Computed values

compound & case & theory & remark & result \\
\hline
F⁻-induced Si–N bond scission in the SiBN model cluster Si(OH)3-NHBH2 in water & 3 further explicit waters, etchant at 1 mol/L, associative path & LC-ωPBE-D3(BJ)/SMD//B3LYP-D4 & this method missed its lab check & ΔGRC relative to isolated reactants (T = 25 °C) 14.6 kJ/mol; ΔG‡(TS1) vs. separated reactants (Si–F formation, 25 °C) 48.6 kJ/mol; ΔG(separated reactants → intermediate adduct) at 25 °C 39.0 kJ/mol; Gibbs free energy of TS2 (Si–N bond cleavage with H transfer) relative to the separated reactants at 25 °C 111.2 kJ/mol; product-complex free energy at 25 °C, referenced to the free reactants -8.5 kJ/mol \\
aqueous cleavage of the Si-Si bond of SiH2(OH)-SiH2CH3 (a cluster model of carbon-doped silicon) by water & 3 further explicit waters, in pure water, direct path with no adduct & r2SCAN-D4/SMD//B3LYP-D4 & this method missed its lab check & ΔGRC relative to isolated reactants (T = 25 °C) 11.2 kJ/mol; ΔG‡ relative to separated reactants (Si-O forming, Si-Si breaking, 4 H transfers, 25 °C) 126.8 kJ/mol; product-complex free energy at 25 °C, referenced to the free reactants -86.4 kJ/mol \\
aqueous cleavage of the Si-Si bond of Si(OSiH3)3-SiH3 (a cluster model of silicon under its native oxide) by F⁻ & 3 further explicit waters, etchant at 1 mol/L, associative path & r2SCAN-D4/SMD//B3LYP-D4 & this method missed its lab check & ΔGRC relative to isolated reactants (T = 25 °C) 42.4 kJ/mol; relative Gibbs energy of intermediate 1 (adduct, 25 °C, separated reactants = 0) 27.3 kJ/mol; Gibbs energy change from the separated reactants to transition state 2 (Si–Si bond scission) at 25 °C 68.0 kJ/mol; G(INT2) − G(separated reactants) at 25 °C (bond broken, new group on the center) 45.3 kJ/mol; Gibbs energy ΔG of transition state 3 (hydrogen transfer step) with respect to infinitely separated reactants at 25 °C 52.9 kJ/mol; product-complex free energy at 25 °C, referenced to the free reactants -80.9 kJ/mol \\
aqueous-phase scission of the Si-C linkage by HF in the Si(OSiH3)3-CH3 cluster representing a low-κ SiCOH dielectric & 3 further explicit waters, etchant at 1 mol/L, direct path with no adduct & PBE0-D3(BJ)/SMD//B3LYP-D4 & this method missed its lab check & ΔGRC relative to isolated reactants (T = 25 °C) 30.3 kJ/mol; Gibbs energy of the transition state relative to the separated reactants (Si-F forms, Si-C breaks and 4 H transfers, 25 °C) 176.0 kJ/mol; product-complex free energy at 25 °C, referenced to the free reactants -54.5 kJ/mol \\